DFT results

[r²SCAN] 4H-silicon carbide, N(C)–Mg(Si) complex, 4H polytype, charge -1, Cs symmetry, local vibrational mode: the 2nd highest of 2, in a phonon gap: angle between the c axis and the displacement of the defect N atom = 24 degrees
[r²SCAN] beta-silicon nitride, H(i)–C(Si) complex, charge +1, C1 symmetry, local vibrational mode: the 4th highest of 5, shared by the defect's C and H: angle between the c axis and the displacement of the defect C atom = 14 degrees
[r²SCAN] α-aluminum oxide, C(Al)–C(Al) complex, charge +2, Ci symmetry, local vibrational mode: the 3rd highest of 6, shared by the defect's C and C: angle between the c axis and the displacement of one of the two C atoms in the defect = 89 degrees
[r²SCAN] low quartz (silicon dioxide), C(Si)–Al(Si) complex, charge -1, C1 symmetry, local vibrational mode: the 3rd highest of 5, in a phonon gap: angle between the c axis and the displacement of the defect C atom = 56 degrees
[r²SCAN] wurtzite GaN (P63mc), B on Ga's site next to Mg on Ga's site, charge -1, C1 symmetry, local vibrational mode: the 8th highest of 8, in a phonon gap: angle between the c axis and the displacement of the defect B atom = 42 degrees